Calculated properties

According to PBEsol, ordered Sn0.5Si0.5O2 [P2, #3] (under an applied pressure of 3 GPa) has a longest Sn–neighbour distance in the first coordination sphere of 2.245 Å and a ΔV/V_0 of -7.686 %.